DFT results

tetragonal tantalum vanadium silicide TaVSi(100) (P4/nmm), 15.8 Å slab / PBEsol / density of states N(E) averaged over approximately EF ± 0.2 eV: 0.686 states/eV per atom
orthorhombic calcium ferrate(IV), (100)-oriented surface, 7.9 Å slab / r2SCAN / magnetic moment: 0.8 Bohr magnetons per atom